When acetic acid adsorbed on TiN(111), with a full layer of O in the places of the next N, and H on one O in three (coverage 1.08 per nm², intact) is calculated with vdW-DF2 (remark: not checked against measurements; an idealized termination), the adsorption energy, negative when adsorption is favourable is -0.79 eV.
We ran HSE06-D3//r2SCAN+rVV10 on atomic H adsorbed on α-cristobalite SiO2(101) with 4.9 F per nm² (coverage 0.61 per nm²) (remark: not checked against measurements) and found that its adsorption energy, negative when adsorption is favourable is -0.04 eV and its energy of adsorption from half an isolated H2 molecule is 2.23 eV.
We ran r2SCAN+rVV10 on SiMe3(NHSiMe3) adsorbed on amorphous HfO2 with 6.7 OH per nm² (adsorbed without dissociation, 0.84/nm²) (remark: not checked against measurements; one small patch, and a learned potential made the glass) and found that its adsorption energy, negative when adsorption is favourable is -1.11 eV.
We ran rev-vdW-DF2 on trisilylamine adsorbed on W(110), with half a layer of O in threefold hollows (2×1) (adsorbed without dissociation, 0.88/nm²) (remark: not checked against measurements; at best metastable, as a reacted form is lower in r2SCAN+rVV10) and found that its adsorption energy, negative when adsorption is favourable is -0.85 eV.
We ran r2SCAN+rVV10 on InMe3 adsorbed on Si0.5Ge0.5(100), with OH on each dimer's Si and H on its Ge, on alternate sides of the row (adsorbed without dissociation, 0.82/nm²) (remark: not checked against measurements; one random arrangement of the alloy; at best metastable, as a reacted form is lower in r2SCAN+rVV10) and found that its adsorption energy, negative when adsorption is favourable is -1.08 eV.
We ran RPBE//rev-vdW-DF2 on AlH2I on the (111) surface of copper (remark: the same calculation in rev-vdW-DF2 missed its lab check) and found that its surface binding energy of the adsorbate, Eb (negative if bound) is -1.03 eV and its formation energy with Al(s), HI(g) and H2(g) as reference states is -1.15 eV.
When Ru(cymene)(tmm) adsorbed on Ru(0001) precovered with 7.5 O per nm² (1.59 nm² cell, cymene: p-cymene, tmm: trimethylenemethane) is calculated with optB88-vdW//rev-vdW-DF2 (remark: the same calculation in rev-vdW-DF2 missed its lab check on clean surfaces), the surface binding energy of the adsorbate, Eb (negative if bound) is -1.73 eV and the change in adsorbate binding energy from the clean surface (positive = weakened, negative = strengthened) is 0.01 eV.
When the BCl3/Cu2O(111) adsorption system with a bare substrate (adsorbed without dissociation, 0.81/nm²) is calculated with rev-vdW-DF2//r2SCAN+rVV10 (remark: not checked against measurements; the surface is metastable, as it has a lower form), the adsorption energy, negative when adsorption is favourable is -2.37 eV.
When Ti(C6H6)2 adsorbed on Si-terminated C49-TiSi2(021) (axes a < c < b) is calculated with r2SCAN+rVV10//rev-vdW-DF2 (remark: the same calculation in rev-vdW-DF2 missed its lab check), the surface binding energy of the adsorbate, Eb (negative if bound) is -0.98 eV and the formation energy with Ti(s), CH4(g) and H2(g) as reference states is 13.33 eV.
We ran vdW-DF2 on hexafluoroacetylacetone (enol) adsorbed on bare θ-TaN(0001), ending in Ta (adsorbed without dissociation, 1.12/nm²) (remark: the same calculation in r2SCAN+rVV10 missed its lab check; the surface is metastable, as it has a lower form; at best metastable, as a reacted form is lower in r2SCAN+rVV10) and found that its adsorption energy, negative when adsorption is favourable is -3.29 eV.
We ran ωB97M-V//r2SCAN+rVV10 on acetic acid adsorbed on bare rutile TiO2(110) (adsorbed without dissociation, 0.87/nm²) (remark: depends on the slab's thickness; at best metastable, as a reacted form is lower in r2SCAN+rVV10) and found that its adsorption energy, negative when adsorption is favourable is -1.50 eV.
When SiH3 adsorbed at the fluorinated (0001) face of α-Al2O3, 15.3 bridging F per square nanometre (adsorbed without dissociation, 0.73/nm²) is calculated with ωB97M-V//r2SCAN+rVV10 (remark: not checked against measurements), the adsorption energy, negative when adsorption is favourable is -0.17 eV.
When the TaCl5/MgO(100) adsorption system with a bare substrate (adsorbed without dissociation, 0.71/nm²) is calculated with rev-vdW-DF2//r2SCAN+rVV10 (remark: not checked against measurements; a bond of the surface opens), the adsorption energy, negative when adsorption is favourable is -2.39 eV.
We ran r2SCAN+rVV10//rev-vdW-DF2 on atomic Cl adsorbed on Al-terminated θ-CuAl2(001) precovered with 13.7 O per nm² (slab area 1.46 × 10⁻¹⁴ cm² per cell) (remark: the same calculation in rev-vdW-DF2 missed its lab check on clean surfaces; the surface itself rearranges; the layer rearranges into a lower form than its reference; the layer has a lower arrangement that the search missed; may include a further rebuilding of the surface) and found that its surface binding energy of the adsorbate, Eb (negative if bound) is -4.57 eV and its change in adsorbate binding energy from the clean surface (positive = weakened, negative = strengthened) is -0.66 eV.
When BuNH2 adsorbed on bare monoclinic WO3(001) (adsorbed without dissociation, 0.92/nm²) is calculated with RPBE-D3//r2SCAN+rVV10, the adsorption energy, negative when adsorption is favourable is -1.53 eV.
We ran HSE06-D3//r2SCAN+rVV10 on HNMe2 adsorbed on Si(110), with one H on each top Si atom (coverage 0.80 per nm², intact) (remark: not checked against measurements) and found that its adsorption energy, negative when adsorption is favourable is -0.34 eV.
We ran HSE06-D3//r2SCAN+rVV10 on CO/freestanding 1L-MoS2 with V_S in the top S plane at a concentration of 1 per 16 sites of that plane (adsorbed without dissociation, 0.72/nm²) (remark: not checked against measurements; not fully relaxed) and found that its adsorption energy, negative when adsorption is favourable is -1.19 eV.
When Ir(CH2CHCH2)3 adsorbed on Al/Ir-terminated IrAl(110) is calculated with r2SCAN+rVV10//rev-vdW-DF2 (remark: the same calculation in rev-vdW-DF2 missed its lab check), the surface binding energy of the adsorbate, Eb (negative if bound) is -0.98 eV and the formation energy with Ir(s), CH4(g) and H2(g) as reference states is 10.85 eV.
We ran rev-vdW-DF2//r2SCAN+rVV10 on trimethylindium adsorbed on clean In0.5Ga0.5As(110) (adsorbed without dissociation, 0.69/nm²) (remark: the same calculation in r2SCAN+rVV10 missed its lab check; partly dissociated, with a bond stretched by over 18%; the alloy is an ordered stand-in) and found that its adsorption energy, negative when adsorption is favourable is -1.20 eV.
When AlEt3 adsorbed on bare Ir(111) (adsorbed without dissociation, 0.98/nm²) is calculated with rev-vdW-DF2 (remark: the same calculation in r2SCAN+rVV10 missed its lab check; partly dissociated, with a bond stretched by over 18%; counts from the monomer, though the vapour can be largely dimers), the adsorption energy, negative when adsorption is favourable is -2.87 eV.
When BCl3 on fluorinated cubic bixbyite In2O3(111) with F_br at 3.4 nm⁻² (adsorbed without dissociation, 0.56/nm²) is calculated with RPBE-D3//r2SCAN+rVV10 (remark: not checked against measurements), the adsorption energy, negative when adsorption is favourable is -1.43 eV.
We ran RPBE-D3//r2SCAN+rVV10 on SiF4 on bare tetragonal rutile SnO2(110) (adsorbed without dissociation, 0.78/nm²) (remark: not checked against measurements; depends on the slab's thickness; at best metastable, as a reacted form is lower in r2SCAN+rVV10) and found that its adsorption energy, negative when adsorption is favourable is -0.32 eV.
When fluorinated wz-ZnO(10-10) (11.9 F/nm²) with adsorbed TiCl4 (adsorbed without dissociation, 0.75/nm²) is calculated with RPA+rSE@PBEsol//r2SCAN+rVV10 (remark: not checked against measurements; partly dissociated, with a bond stretched by over 18%; the surface is metastable, as it has a lower form; at best metastable, as a reacted form is lower in r2SCAN+rVV10; a bond of the surface opens), the adsorption energy, negative when adsorption is favourable is -2.14 eV.
We ran r2SCAN+rVV10 on HNMe2 adsorbed on Mo(110), with half a layer of O in threefold hollows (2×1) (adsorbed without dissociation, 0.89/nm²) (remark: not checked against measurements) and found that its adsorption energy, negative when adsorption is favourable is -1.42 eV.